Simulation summary

Formula	Space group	Theory	Computed band gap [eV]
CsInH4	R3m, #160	HSE06	5.53